Computed values

Compound	Symmetry	System	Theory	Remark	Substitutional energy [eV]
D022 Al3V	-	Co_V, 1 in 9	MS-PBEl	-	0.8
ScLaMg6	P4/mmm	Nb_Sc, 1 in 4	r2SCAN+rVV10+SOC	doubtful: it includes the strain energy of another functional's geometry	1.8
CoFe3Nb2	R-3m	Ni_Co, 1 in 4	SevenNet-l3i5 (machine-learned potential)	-	0.0
ordered MgSn0.5Si0.5P2	I-4	Ge_Sn, 1 in 8	DFT (r2SCAN)	-	0.1
IrGe4	P3121	Ru substituting for Ir, 1 in 6	BLYP	doubtful: it includes the strain energy of another functional's geometry	0.4
rock-salt InAs	Fm-3m	Br substituting for As, 1 in 16	DFT-PBEsol	doubtful	-1.6
MgSiO3 post-perovskite	Cmcm	Sn_Si, 1 in 12	DFT-PBEsol	-	4.3
Sc2AlSi2	P4/mbm	Cd substituting for Al, 1 in 6	DFT-PBEsol	-	0.4
SnIn2ZnO6	R3	Sb_Sn, 1 in 7	DFT (r2SCAN)	doubtful	1.5
Cd2Hg2SeTe3	Pmm2	As substituting for Te (site 1 of 2), 1 in 12	DFT (LDA)	doubtful: it includes the strain energy of another functional's geometry	0.8
CrMo2VN4	P-6m2	Ti_Mo, 1 in 8	hybrid DFT (HSE06)	-	-2.4
AlNbO4	I41md	Ge substituting for Al, 1 in 6	PET-OMat-S (machine-learned potential)	-	3.9